Calculated properties

Q: What does r²SCAN with HSE06 band edges give for the β-Ga2O3(001)–rhodium monotelluride interface (remark: this method failed its lab check)?
A: The electron injection barrier is 0.94 eV and the hole injection barrier is 3.25 eV.

Task: estimate the r²SCAN+rVV10 result for NbAu2(11-20) (P6/mmm)/cobalt monoboride (210) (Pnma).
Answer: interface separation energy 3.81 J/m2, minimum interfacial distance 2.18 Å and CPD 0.01 eV